Computed values

With HISS, we obtain for Nb3Mo3SiGe (R3) a calculated band gap of 0.00 eV.

With r²SCAN, we obtain for Ir₂Ni₄Al₂C (P4/mmm, #123) a calculated band gap of 0.00 eV.

Calculations on CTe2 (Pbcn) (+2.4% biaxial strain in the (001) plane, other dimensions held) with DD-PBE0 yield a calculated band gap of 2.13 eV.

With GGA-PBEsol, we obtain for La₅Bi₄Sb (Immm, #71) a calculated band gap of 0.00 eV.